{"formula": "Al2ZnNiCa", "sg": "I4mm", "xc": "HSE06", "bulk modulus [GPa]": 70}
{"formula": "Mn6CrVNb4", "sg": "I4/mmm", "xc": "PBEsol", "bulk modulus [GPa]": 248}
{"formula": "AlFeVMo", "sg": "P4mm", "xc": "SevenNet-0 (machine-learned potential)", "bulk modulus [GPa]": 150}
{"formula": "Zn2PtSc3", "sg": "P-3m1", "xc": "PET-OMat-S (machine-learned potential)", "bulk modulus [GPa]": 93}
{"formula": "Rh2IrTa3Zr6", "sg": "Cmmm", "xc": "PBEsol", "bulk modulus [GPa]": 164}
{"formula": "MgTeSe4", "sg": "P2/c", "xc": "PBEsol", "bulk modulus [GPa]": 40}
{"formula": "Li6OTe2", "sg": "P-3m1", "xc": "PET-OMat-S (machine-learned potential)", "bulk modulus [GPa]": 32}
{"formula": "TiWSiGe3", "sg": "Amm2", "xc": "PET-OMat-S (machine-learned potential)", "bulk modulus [GPa]": 137}
{"formula": "SnZrS2Se2", "sg": "Pm", "xc": "rVV10", "bulk modulus [GPa]": 29}
{"formula": "silicon dioxide", "sg": "C2221", "case": "2 GPa", "expt.": "SiO2 (amorphous, fused silica) at ambient pressure: bulk modulus = 38 GPa", "xc": "PBEsol", "bulk modulus [GPa]": 27}
{"formula": "ZnK3F6", "sg": "P-1", "xc": "PET-MAD-S 1.6 (machine-learned potential)", "bulk modulus [GPa]": 41}
{"formula": "CuPtW", "sg": "P4/nmm", "xc": "PBEsol", "bulk modulus [GPa]": 249}
{"formula": "Ni3Pt3Co3WMn2", "sg": "P-1", "xc": "MACE-MPA-0 (machine-learned potential)", "bulk modulus [GPa]": 212}
{"formula": "ordered Mo0.5W1.5Nb", "sg": "P4/mmm", "xc": "HSE06", "bulk modulus [GPa]": 273}
{"formula": "NiAu5", "sg": "P4/mmm", "xc": "PET-OMat-S (machine-learned potential)", "bulk modulus [GPa]": 142}
{"formula": "ordered Cd0.8Mg0.2S", "sg": "R3m", "xc": "PBEsol", "bulk modulus [GPa]": 60}
{"formula": "PdTa3", "sg": "Pm-3n", "xc": "HSE06", "bulk modulus [GPa]": 222}
{"formula": "NbBTe", "sg": "R-3m", "xc": "rVV10", "bulk modulus [GPa]": 72}
{"formula": "Sc2ZrRu3Si3", "sg": "Amm2", "xc": "PBEsol", "bulk modulus [GPa]": 182}
{"formula": "TiFe4Si3", "sg": "P4/mmm", "xc": "PBEsol", "bulk modulus [GPa]": 258}
{"formula": "TiHfCu2Ge4", "sg": "P4mm", "xc": "PET-OMat-S (machine-learned potential)", "bulk modulus [GPa]": 112}
{"formula": "Cs2CaCd2Te4", "sg": "C2/m", "xc": "PET-MAD-S 1.6 (machine-learned potential)", "bulk modulus [GPa]": 20}
{"formula": "SnMoNb6", "sg": "Pm-3", "xc": "PET-MAD-S 1.6 (machine-learned potential)", "bulk modulus [GPa]": 141}
{"formula": "Ir2Hf2Ca", "sg": "I4/mmm", "xc": "MACE-MPA-0 (machine-learned potential)", "bulk modulus [GPa]": 110}
{"formula": "Sr2LaNi", "sg": "P4mm", "xc": "PET-OMat-S (machine-learned potential)", "bulk modulus [GPa]": 24}
{"formula": "In2AgAuCo", "sg": "P3m1", "xc": "PBEsol", "bulk modulus [GPa]": 104}
{"formula": "BiAg2Ni3", "sg": "P-6m2", "xc": "PBEsol", "bulk modulus [GPa]": 120}
{"formula": "AgLi3Sr2Ba2As4", "sg": "Imm2", "xc": "PET-MAD-S 1.6 (machine-learned potential)", "bulk modulus [GPa]": 43}
{"formula": "ordered Ge0.2Si0.8C", "sg": "I-4m2", "xc": "PBEsol", "bulk modulus [GPa]": 215}
{"formula": "ScNi2Al", "sg": "P4/mmm", "xc": "PBEsol", "bulk modulus [GPa]": 139}
{"formula": "Sc4Sb3Se", "sg": "Pm-3m", "xc": "PBEsol", "bulk modulus [GPa]": 75}
{"formula": "Hf4ZnAlC2", "sg": "P-6m2", "xc": "SevenNet-0 (machine-learned potential)", "bulk modulus [GPa]": 124}